Simulation summary

Compound, Symmetry, Theory, Lowest optical-branch frequency at the BZ center (negative for an imaginary mode) [cm-1]
SnGeSi6, "P-42m, tetragonal", DFT (r2SCAN), 88.87